Simulation summary

| Compound | Space group | Method | Minimum distance from Nb to any other atom [angstrom] |
|---|---|---|---|
| Nb2O5 | P2/m | r2SCAN | 1.900 |